{"formula": "MoF4 adsorbed on Mo(110) precovered with 8.0 O per nm²", "case": "1.12 nm² cell", "xc": "rev-vdW-DF2", "remark": "the layer rearranges into a higher form than its reference, and a lower one may exist", "shortest bond from adsorbate Mo to surface Mo [Å]": 2.58, "shortest bond from adsorbate F to surface Mo [Å]": 2.17, "longest Mo-F bond length within the adsorbate [Å]": 2.01}